Simulation summary

triclinic Zr15MnO32 (P1) by HSE06, on the structure from r²SCAN, of the electrons alone, at long wavelengths -> RI 2.229, linear birefringence 0.066
tetragonal GaNb3 (P4_2/n) by PBEsol -> net magnetic moment μ 0.0 Bohr magnetons per atom